Calculated properties

r2SCAN gives Cu2BeSnS4 [I-42m] a hole mass (in the ab plane) of 0.72 m_e and a hole mass (along c) of 0.82 m_e.
r2SCAN+rVV10 predicts that RbAgSrCl4 [P21/m] has a hole mass (along b) of 0.79 m_e, a hole mass (at 9° from the normal to the bc plane) of 15 m_e and a hole mass (at 9° from c) of 29 m_e.